Calculated properties

Compound, Case, Theory, Interatomic distance of the newly created P-In bond in the reaction product [Å], Interatomic distance of the newly created H-As bond in the reaction product [Å]
clean InAs (110) facet, "reaction PH3(g) → PH2* + H* (dissociative adsorption; PH2 goes to the In atom and H to the As atom) at two bonded surface atoms (bare In and bare As), surface supercell of 1.57 nm²", r2SCAN+rVV10, 2.53, 1.51